Computed values

When BaCrS2 (space group P4/nmm) is calculated with a test of r2SCAN's magnetic order (no splitting calculated), the mean altermagnetic splitting in HSE06 is 0.000 eV. When BaCaTiF7 (space group P21/c) is calculated with r2SCAN+U (remark: the magnetic order is undecided), the largest atomic moment is 0.70 μB, the magnetisation is 0.08 T and the lead of parallel spins over the best other order is 0.0 meV per magnetic atom. When IrVO3 (space group Pm) is calculated with r2SCAN+U, the density is 9.07 g/cm³, the energy above competing phases is 77 meV/atom and the states at Fermi level is 0.28 per eV per atom. We ran HSE on NaAl22As13Te14 (space group F-43m) and found that its volume is 26.8 Å³ per atom.